Simulation summary

With r²SCAN, against HSE06's band edges, we obtain for the H interstitial in AlWO$_{4}$F [C2/c, No. 15] an energy of the defect's acceptor level (E$_{VBM}$ = 0) of 4.68 eV and a H⁺ interstitial formation energy at the top of the valence band (chemical potential from H$_{2}$ gas) of -2.37 eV. Calculations on Rb2Li3CuSeS2 [C2/m] with rev-vdW-DF2 yield a ρ$_{calc}$ of 3.53 g/cm³ and a ΔE vs. competing phases of 79 meV atom⁻¹. With r²SCAN+rVV10, we obtain for NiGeO$_{4}$ [Pnma, No. 62] a volume of 9.2 Å^3/atom. Calculations on Pd$_{2}$GeSb [P2$_{1}$/m, No. 11] with r²SCAN yield a ΔE$_{f}$ of -0.38 eV per atom. With HSE, we obtain for SrBi$_{4}$S$_{7}$ [Cm, No. 8] a calculated E$_{g}$ (direct) of 1.81 eV and a calculated band gap including spin-orbit coupling of 1.03 eV. Calculations on Ti$_{9}$Au$_{2}$C$_{6}$Cl$_{4}$(0001) [P$\bar{3}$1m, No. 162] with r²SCAN yield an adsorption energy of the undissociated H$_{2}$O molecule with the r²SCAN meta-GGA of -0.34 eV. Calculations on Eu$_{4}$ZrN$_{4}$ [C2/c, No. 15] with r²SCAN yield a bulk modulus B$_{0}$ of 88 GPa. With GGA-PBEsol, we obtain for SrZr$_{2}$N$_{3}$ [P$\bar{3}$m1, No. 164] a ρ$_{calc}$ of 6.49 g/cm³, a ΔE vs. competing phases of -11 meV atom⁻¹ and a density of states at the Fermi energy of 0.23 per eV per atom. With r²SCAN, we obtain for Ba$_{2}$Pd$_{3}$PtTl$_{2}$In$_{2}$ [Pm, No. 6] a magnetization M of 0.00 μB per atom. With r²SCAN+U+rVV10, we obtain for W$_{5}$Re$_{2}$O$_{22}$ [C2, No. 5] a ρ$_{calc}$ of 6.78 g/cm³. Calculations on Fe9Si12B3O40NH8 [P1] with r²SCAN+U+rVV10 yield a calculated E$_{g}$ (direct) of 3.08 eV. Calculations on the (011) surface of RhAs [Pnma] with r²SCAN+rVV10 yield a surface energy of 1.07 J/m^2. With r²SCAN, we obtain for Cs$_{3}$K$_{2}$Ti$_{8}$O$_{18}$ [Pm, No. 6] a calculated E$_{gap}$ of 0.00 eV. Calculations on In2TiO5 [Cmcm] with r²SCAN+rVV10 yield a magnetization M of 0.00 μB per atom. With r²SCAN, we obtain for Li$_{7}$NiSn$_{3}$(11$\bar{2}$0) [R3m, No. 160] (remark: on (11−20), nearest to Ni) an activation barrier E$_{a}$ for dissociative adsorption of H$_{2}$(g) calculated with the r2SCAN functional of 0.09 eV. Calculations on Tl$_{2}$Ru$_{2}$O$_{7}$ pyrochlore(111) with r²SCAN yield a surface energy of 1.01 J/m^2. Calculations on Bi$_{2}$TeO$_{6}$ [P4$_{2}$/mnm, No. 136] with r²SCAN yield a ΔE$_{f}$ of -1.18 eV per atom. With r²SCAN+rVV10, we obtain for Tl$_{4}$ZrTe$_{4}$ [R$\bar{3}$, No. 148] a ρ$_{calc}$ of 8.00 g/cm³ and an E$_{coh}$ of 3.42 eV per atom. With PET-MAD, we obtain for CaY$_{3}$Sb$_{4}$S$_{12}$(10$\bar{1}$) [Pm, No. 6] an adsorption energy of intact H$_{2}$O from a machine-learned potential, with geometries optimized by the same potential of -1.02 eV. With r²SCAN, we obtain for the (3$\bar{1}$1) facet of Dy$_{14}$In$_{2}$O$_{23}$(O$_{2}$) [P1, No. 1] a surface energy of 1.04 J/m^2. With r²SCAN, we obtain for Zr$_{2}$SnN(10$\bar{1}$0) [P6$_{3}$/mmc, No. 194] an adsorption energy of the undissociated H$_{2}$O molecule with the r²SCAN meta-GGA of -0.79 eV. Calculations on In$_{16}$RuMo$_{7}$O$_{48}$ [Cmmm, No. 65] with r²SCANh yield a calculated band gap including spin-orbit coupling of 1.21 eV and a ρ$_{calc}$ of 6.41 g/cm³. Calculations on GaAl$_{2}$CrVSiO$_{12}$ [P$\bar{1}$, No. 2] with r²SCAN yield a volume of 11.5 Å^3/atom. With r²SCAN, we obtain for KGaTe$_{2}$ [I4/mcm, No. 140] (elements: metals) a formation energy of the most stable exchange antisite pair of 3.15 eV. With r²SCAN, we obtain for ThNbC$_{2}$ [Pnma, No. 62] a magnetization M of 0.00 μB per atom. Calculations on Hf9ZrInGa3C6Sb [P3m1] with r²SCAN yield a flatness of the Wulff construction of 5.63, an area fraction of the dominant facet family in the Wulff shape of 75 %, an area-weighted mean surface energy from the Wulff construction of 0.66 J/m^2, an E$_{form}$ (5 nm NP) of -0.690 eV per atom and a sphericity of the Wulff shape of 0.57. Calculations on Lu$_{2}$MoO$_{6}$ [C2/c, No. 15] with r²SCAN yield an electronic dielectric permittivity ε$_{el}$ (r2SCAN meta-GGA) of 4.58. With RPBE, we obtain for Ni$_{3}$Ga(111) [Pm$\bar{3}$m, No. 221] (slab: large) an E$_{ads}$(H) from RPBE of -0.65 eV, an E$_{ads}$(Cl) from RPBE of -1.12 eV and a ΔE_H* − ΔE_Cl* (RPBE) of 0.47 eV. With G₀W₀@r²SCAN, we obtain for RaTe [P63/mmc] a calculated G0W0 band gap of 3.40 eV. Calculations on the (001) surface of C54 TiGe2 [Fddd] with GGA-PBEsol yield a workfunction of 4.12 eV. With r²SCAN+rVV10, we obtain for SrPtO$_{3}$ [Pnma, No. 62] a bulk modulus B$_{0}$ of 92 GPa. With G₀W₀@r²SCAN (with r²SCAN's spin-orbit coupling added), we obtain for LiBiSe$_{2}$ [C2/c, No. 15] a calculated lowest direct G₀W₀ quasiparticle gap including SOC of 0.92 eV and a calculated offset of the smallest direct gap above the band gap in G0W0 with SOC of 0.08 eV.